Formula  Symmetry  Method  Result
Ca8Mg2Ag  C2/m  r2SCAN  interband ε2 (3 eV) 2.9; interband ε2 (5 eV) 2.9
Mo1 Zn4 Zr5  P4/mmm  r2SCAN  interband ε2 (0.5 eV) 63; interband ε2 (0.75 eV) 42; interband ε2 (1 eV) 35; interband ε2 (1.25 eV) 28; interband ε2 (1.5 eV) 24; interband ε2 (2 eV) 21